Simulation summary

Compound; Symmetry; Case; Functional; Remark; Result
Zn₃CdTe₄; P1; neutral cadmium on the zinc site (CdZn) (site 2 of 3), 32-atom cell, from the pure elements; WC; doubtful: it includes the strain energy of another functional's geometry; energy of formation -0.05 eV
GaLiO₂(110) surface; I-42d; 9.5 Å film; vdW-DF3-opt2; doubtful: it includes the strain energy of another functional's geometry; surface energy 1.42 J m-2
InHf₄C₂Sb; P-6m2; -; PBEsol; -; "DOS within ~0.2 eV of E_F 0.328 states/eV per atom; Hill-averaged shear modulus G_H 83.60 GPa; polycrystalline Young's modulus (Hill) 210.6 GPa; C11 241.3 GPa; C12 100.9 GPa; C13 91.70 GPa"
RbSbTe₂(11-20) surface; R3m; 8.9 Å film; GW (G0W0 from PBEsol); -; theoretical E_gap 2.21 eV
In₅AgCa₂; I4/mmm; neutral calcium-site vacancy (VCa), 32-atom cell, from the pure elements; HSE06; doubtful: it includes the strain energy of another functional's geometry; energy of formation 1.72 eV
CaPtPdIn; F-43m; -; HSE06; -; theoretical E_gap 0.00 eV
ScNi2P2; I4/mmm; (100) surface, 5.6 Å film; PBEsol+DMFT; -; "maximum PM-phase persistent d-shell moment 0.050 μB; highest instantaneous on-site magnetic moment of the d electrons 0.976 μB; mass enhancement factor 1.140"
Zr₃C₂N; P-3m1; -; r2SCAN+SOC; -; ΔH_f -1.41 eV atom⁻¹
Ca2Sn2AsP; P4mm; -; PBEsol; -; B_0 48 GPa
Ga₃In₃SeTe₅; Cm; neutral gallium on the indium site (GaIn) (site 1 of 3), 36-atom cell; HSE06+D3(BJ); -; "theoretical maximum gap around the Fermi energy 1.415 eV; theoretical HOMO-LUMO gap 1.415 eV"
CuAg₃(001) surface; P4/nmm; 15.3 Å film; r²SCAN; -; DOS within ~0.2 eV of E_F 0.278 states/eV per atom
Al₃Cu₂Ti₅; P-1; neutral titanium on the aluminum site (TiAl) (next to 3 Al, 1 Cu and 8 Ti), 30-atom cell; r²SCAN; -; DOS within ~0.4 eV of E_F 0.917 states/eV per atom
GaInSe₂Te₂; P1; -; HSEsol; doubtful; direction-averaged hole mass m_h (harmonic mean) 0.402 m0
NaCl-type InAs; -; arsenic-site germanium (GeAs), 1 in 16; HSE06; -; DOS within ~0.4 eV of E_F 0.466 states/eV per atom
Mg₂Pb₄Ge₂SeS₇; Fmm2; -; PET-OMat-S (machine-learned potential); -; cell volume per atom 23.5 Å³/atom
TaHf₂Se₄Te₂; P3m1; neutral tantalum-site vacancy (VTa), 36-atom cell; optB88-vdW; -; DOS within ~0.4 eV of E_F 0.274 states/eV per atom
PtTa₅(110) surface; C2/m; 6.3 Å film; HSE06; -; theoretical E_gap 0.00 eV
τ-AlMn; -; -; SOGGA; -; net magnetic moment μ 1.20 μB per atom
BiOsSe(010) surface; P2₁/c; 6.4 Å film; r²SCAN; -; E_vac − E_CBM 4.38 eV
Sn₆Cu₅Co(11-20) surface; R-3; 10.6 Å film; PBEsol; -; work function φ 4.39 eV
AgNa₂SbBr₆; R3; neutral silver-site vacancy (VAg), 40-atom cell, from the pure elements; SevenNet-l3i5 (machine-learned potential); -; energy of formation 0.20 eV
B₃Si; Imma; boron-site platinum (PtB) (site 2 of 4), 1 in 24; r²SCAN; -; substitution energy 3.96 eV
Sn₃NiPd₂La₃(10-10) surface; P-62m; 19.7 Å film; PBEsol; -; DOS within ~0.2 eV of E_F 0.439 states/eV per atom
InAuHf; P-6m2; gold-site nickel (NiAu), 1 in 12; HISS; doubtful: the cells may differ in a second way, such as a distortion that only some of them made, so their differences needn't come from the stated change; DOS within ~0.4 eV of E_F 0.370 states/eV per atom